DFT results

formation of 2 H* from surface-bound H₂ on the (111) facet of Rh with 2.5 Cp rings per nm² already adsorbed, 1.57 nm² cell
functional: optB88-vdW//rev-vdW-DF2
remark: the same calculation in rev-vdW-DF2 missed its lab check on clean surfaces' barriers; an adsorbed state may be short-lived; the top lies below the separated reactants or products
activation barrier from the adsorbed reactant: -0.02 eV

α-Al2O3 (space group R-3c), Pd on Al's site, charge +1, no free-carrier scattering, 1e20 defects/cm³
functional: PBEsol (partly with r²SCAN force constants) + T-matrix and Boltzmann transport
remark: the same calculation in r2SCAN missed its lab check on dopants that give free carriers; the defect's scattering is probably a little low
mean phonon-defect scattering rate (2 THz): 1.0 ns⁻¹
mean phonon-defect scattering rate (3 THz): 6.5 ns⁻¹
mean phonon-defect scattering rate (4 THz): 29 ns⁻¹
mean phonon-defect scattering rate (6 THz): 160 ns⁻¹
mean phonon-defect scattering rate (8 THz): 100 ns⁻¹
mean phonon-defect scattering rate (12 THz): 99 ns⁻¹